We ran PBEsol on Bi2LaLi3 (P-3m1, #164) (-1% equibiaxial strain in (0001)) and found that its lowest ω_opt(Γ) (< 0 if imaginary) is 64.82 1/cm.